First-principles data

| compound | system | theory | result |
|---|---|---|---|
| p(2×2) asymmetric-dimer structure of clean Ge(100) | reaction SiH3Me → SiH2Me* + H* (SiH3Me = methylsilane), 1.28 nm² supercell | r²SCAN+rVV10 | length of the Si-Ge bond created by the reaction, measured in the product 2.38 Å; length of the H-Ge bond created by the reaction, measured in the product 1.54 Å |
| clean Si(001)-2×1 whose outermost atomic layer is Ge | reaction SiH3CH3(g) → SiH2CH3* + H* (dissociative adsorption) at the two atoms of one dimer (bare Ge and bare Ge), 2.36 nm² surface cell | r²SCAN+rVV10 | Si-Ge internuclear distance across the new bond in the optimized product structure 2.38 Å; H-Ge internuclear distance across the new bond in the optimized product structure 1.54 Å |